## Na3InP2 [P21/c], Ge_In (site 1 of 2), 1 out of 8
PET-OMAD-S (machine-learned potential) results
substitution energy: 0.44 eV

## MgAgSe2O6 [C2/m], I_Se, 1 out of 6
HSE06 hybrid DFT results
remark: doubtful: the cells may be in different spin or electronic states, so their differences needn't come from the stated change
substitution energy: 1.11 eV

## AuCu2SbS4 [I-42m], Mg substituting for Au, 1 in 4
DFT (PBEsol) results
substitution energy: -2.57 eV

## InNiSn [F-43m], Co_Ni, 1 out of 8
HSE06 hybrid DFT results
remark: doubtful: it includes the strain energy of another functional's geometry
substitution energy: 1.21 eV

## Nb4Al2CN [P-3m1], Ta_Nb (next to 3 C), 1 out of 16
DFT (PBEsol) results
substitution energy: 0.02 eV

## Zr2SnPtSe8 [P3m1], P_Se (site 3 of 8), 1 out of 32
r2SCAN+D3(BJ) results
substitution energy: 1.98 eV

## zinc blende HgS, Pb_Hg, 1 out of 16
HSE06 hybrid DFT results
substitution energy: -0.06 eV

## In5AlP4As2 [Pm], Cd_Al, 1 out of 4
PBEsol+D3(BJ) results
remark: doubtful: it includes the strain energy of another functional's geometry
substitution energy: 1.59 eV

## ordered Ga0.25Al0.75N [P-4m2], Hg_Al (site 2 of 2), 1 out of 24
r2SCAN+D3(BJ) results
remark: doubtful: it includes the strain energy of another functional's geometry
substitution energy: 7.55 eV

## Pd2TlSe3 [P-3m1], Ir_Pd (6-fold site), 1 out of 12
N12 results
substitution energy: 0.37 eV

## Mg3Ta6O11 [P-3m1], Se_O (next to 4 Ta), 1 out of 22
BEEF-vdW results
remark: doubtful: it includes the strain energy of another functional's geometry
substitution energy: 6.19 eV

## CoSe, Te substituting for Se in a sheet, 1 in 18
SOGGA results
substitution energy: 0.45 eV

## Pb7STe6 [C2/m], Na_Pb (site 4 of 4), 1 out of 21
LAK results
remark: doubtful: it includes the strain energy of another functional's geometry
substitution energy: -0.22 eV

## SrAgZn2In [C2], Pd_Ag, 1 out of 5
DFT (PBEsol) results
substitution energy: -0.70 eV

## Ti2O3 [Immm], N_O (site 1 of 2), 1 out of 27
HSE06 hybrid DFT results
remark: doubtful: the cells may differ in a second way, such as a distortion that only some of them made, so their differences needn't come from the stated change
substitution energy: 2.12 eV

## LaYSeS [R3m], Sc substituting for Y, 1 in 7
GAM results
remark: doubtful: it includes the strain energy of another functional's geometry
substitution energy: 0.50 eV

## CsZn4P3 [P4/mmm], Ge substituting for P (8-fold site), 1 in 12
r2SCAN+SOC results
substitution energy: 1.16 eV

## TaW3 [P4/mmm], Sc_Ta, 1 out of 8
HSE06 hybrid DFT results
substitution energy: 1.76 eV

## Ti2CAs [R-3m], Mn_Ti, 1 out of 14
DFT (PBEsol) results
substitution energy: 1.67 eV

## ordered Ge0.75Si0.25 [R-3], Mn_Si, 1 out of 16
r2SCAN+rVV10 results
substitution energy: 0.34 eV

## UIr2Si2 [I4/mmm], Sr_U, 1 out of 6
HSE06 hybrid DFT results
substitution energy: 1.19 eV

## NbS [P-3m1], Mn_Nb, 1 out of 18
DFT (PBEsol) results
substitution energy: 1.09 eV

## Nb3S4 [P-3m1], Sb_Nb (site 1 of 2), 1 out of 12
DFT-LDA results
remark: doubtful: it includes the strain energy of another functional's geometry
substitution energy: 4.45 eV

## Hf2TiGeO8 [Pmmm], Zr_Ti, 1 out of 4
r2SCAN meta-GGA results
substitution energy: -0.98 eV